Sc2HfZr (space group R3m); DFT-r2SCAN; energy of formation: 0.07 eV/atom
Sr2CuFeO6 (space group Fm-3m); r2SCAN+U; largest spin moment within a sphere: 3.07 μB
EuPdSi (space group P213); r2SCAN+U; mean spins with what they induce (Eu): 7.03 μB
Ta2WMo6 (space group C2/m); DFT-r2SCAN; electrons per atom (filled shells, Ta 5d): 3.9; band centre from the Fermi level (filled shells, Ta 5d): -2.53 eV; electrons per atom (filled shells, W 5d): 4.9; band centre from the Fermi level (filled shells, W 5d): -2.72 eV; electrons per atom (filled shells, Mo 4d): 5.2; band centre from the Fermi level (filled shells, Mo 4d): -2.68 eV